Calculated properties

a regular O atom near the interface of amorphous Al2O3 on β-Ga2O3(-201), 1.1 Å into the amorphous Al2O3 from interface 1, total charge +1, reaction: O-H → H on another O, sought towards the channel's middle / DFT-r2SCAN (remark: one path at one site in one model; the end is hardly a minimum; not checked against measurements) / reverse barrier: 0.03 eV
near-interfacial V_O in an amorphous HfO₂/InGa₃Zn₂O₈ bilayer, both layers amorphous, 1.0 Å into the amorphous HfO2 from interface 1, total charge +1, reaction: H in the O vacancy → the vacancy + H on a nearby anion / HISS (remark: one path at one site in one model; the products have a lower arrangement; not checked against measurements) / reverse barrier: 0.75 eV / reaction energy (final less initial state): 1.94 eV
2×1-reconstructed Si(001) with rebonded SB steps and no spectator adsorbates, reaction H* + H* → H2(g) (recombinative desorption) at the two atoms of the upper terrace's last dimer (Ge-H and Ge-H), lateral cell area of 4.73 nm² / RPBE//r²SCAN+rVV10 (remark: r2SCAN+rVV10 missed its lab check on barriers; a structure isn't fully relaxed; the steps were kept buckled, though a level form with spins is lower in some methods) / reverse barrier (from the adsorbed products): 0.89 eV
β-Si₃N₄ (0001) slab with 6.0 surface NH₂ and 6.0 surface NH per square nanometer, etch step (*N)SiF3 + PF5(g) → *N(PF4) + SiF4(g) (PF5 breaking the last Si-N back bond; once the site has reacted with 2 HF; the site also has a dative bond), A = 1.50 nm² per surface cell / ωB97M-V//r²SCAN+rVV10 (remark: r2SCAN+rVV10 missed its lab check on barriers; a higher saddle may lie on the way; other bonds change too; the by-product is still bonded; the reference surface relaxed to a lower form) / reverse barrier (from the adsorbed products): 1.36 eV
hydroxylated α-cristobalite SiO₂(101) with 4.9 single silanols per nm², etch step (*NH)2(*O)SiF + H(g) → (*NH)(*O)SiHF + *NH• (H• breaking the Si-N back bond, from the Si side; NH in place of two of the site's O neighbours), A = 1.63 nm² per surface cell / RPBE//r²SCAN+rVV10 (remark: r2SCAN+rVV10 missed its lab check on barriers; semilocal DFT tends to lower or remove radicals' barriers; the product is barely a minimum) / reverse barrier: 0.01 eV
Si dangling bond with one Ge, one O and one Si neighbour near the interface of HfO₂/SiO₂ on (001)-oriented Si₀.₇₅Ge₀.₂₅ strained to Si, 0.6 Å into the Si0.75Ge0.25 from interface 1, the upper (001) face of Si0.75Ge0.25 against SiO2, total charge +1, reaction: Si-H + H on an anion → bare Si + H2 / DFT-HSE06 (remark: one path at one site in one model; this method missed its lab check) / reverse barrier: 0.25 eV
amorphous HfO2 with 6.7 F per nm², etch step *HfF4 + *O + HF(g) + HF(g) → *HfF4-F + *O-H + HF(g) (HF splitting its H-F bond over HfF4 and O, with a second HF as the proton's relay), at a site where one Hf atom starts bonded to O at 1.96, O at 2.03, O at 2.03, F at 2.16, F at 2.18, F at 2.25, F at 2.43 Å, 1.19 nm² cell / HSE06-D3(BJ)//r²SCAN+rVV10 (remark: not checked against measurements; a barrierless path may exist; a higher saddle may lie on the way; one patch of a glass that a learned potential made; one site of one small amorphous model; other bonds change too; the product isn't quite the equation's; the saddle covers only a later part of the step; the saddle covers only part of the step; the saddle may be that of another motion; the surface is metastable, as it has a lower form) / reverse barrier (from the adsorbed products): 0.02 eV
near-interfacial V_O in an amorphous Al₂O₃/InGa₃Zn₂O₈ bilayer, both layers amorphous, 1.7 Å into the amorphous InGa3Zn2O8 from interface 2, total charge +2, reaction: H in the O vacancy + H on a nearby anion → the vacancy + H2 / HISS (remark: one path at one site in one model; an end point may not be fully relaxed; may include a change elsewhere in the stack; not checked against measurements) / reverse barrier: 0.98 eV
OH-terminated Si(111) (one OH per top-layer Si), etch step (*Si)3Si(OH) + HBr(g) → (*Si)3SiBr + H2O(g) (HBr replacing OH), 1.15 nm² slab model / RPBE//r²SCAN+rVV10 (remark: r2SCAN+rVV10 missed its lab check on barriers; a higher saddle may lie on the way; the saddle covers only a later part of the step; the saddle covers only part of the step) / reverse barrier (from the adsorbed products): 0.55 eV
InF₃(011̄2), ligand transfer F* + AlCl(CH3)2 → Cl* + AlF(CH3)2, which hands Cl to a top In atom (originally bonded to 6 F), A = 1.17 nm² per surface cell / HSE06-D3(BJ)//r²SCAN+rVV10 (remark: r2SCAN+rVV10 missed its lab check on barriers; a higher saddle may lie on the way; a lower path may exist; other bonds change too; the barrier may be largely the molecule's release from another site; the saddle may be that of another motion) / reverse barrier (from the adsorbed products): 1.71 eV / overall barrier (largest rise from any state to a later one, desorption included): 2.59 eV
normal Si-O bond near the amorphous SiO₂/amorphous InGaZnO₄ interface (model 2), 2.1 Å into the amorphous SiO2 from interface 1, total charge 0, reaction: Si-O + H2 → Si-H + H-O / HISS (remark: one path at one site in one model; may include a change elsewhere in the stack; not checked against measurements) / reverse barrier: 0.90 eV
otherwise clean (101̄0)-oriented AlN surface, reaction In(CH3)3(g) + NH2* → NH(In(CH3)2)* + CH4(g) (exchange with a surface group; the two bonds swap partners) at a surface Al atom, neighbouring N capped by H, 1.23 nm² simulation cell / HSE06-D3(BJ)//r²SCAN+rVV10 (remark: not checked against measurements; other bonds change too; the reference surface relaxed to a lower form; the surface rearranged as it relaxed) / reverse barrier (from the adsorbed products): 1.31 eV